1. 2D PbGeSe₂ (SnS prototype), top Ge+Se, bottom Pb+Se, coherent reversal path at constant lattice: LDA (remark: not checked against measurements) barrier to polarisation reversal 46.91 meV per 4-atom cell
2. single-layer SiSe with the SnS-type structure, coherent reversal path at constant lattice: PBEsol (remark: not checked against measurements; the gap closes away from the polar form, so it's sensitive to the k-mesh) barrier to polarisation reversal 47.16 meV per 4-atom cell
3. an SnS-type monolayer of SiGeSeTe (Si and Te above, Ge and Se below), uniform polarization reversal at fixed lattice: r2SCAN (remark: not checked against measurements; the gap closes away from the polar form, so it's sensitive to the k-mesh) barrier to polarisation reversal 286.69 meV per 4-atom cell